Computed values

r2SCAN run on orthorhombic Cr3CAs (Cmcm, no. 63) (remark: not the ground state) finished: density of states within about 0.4 eV of the Fermi level = 0.762 states/eV per atom, spin polarisation near the Fermi level = 18.93 %, largest spin moment on one atom = 1.439 μB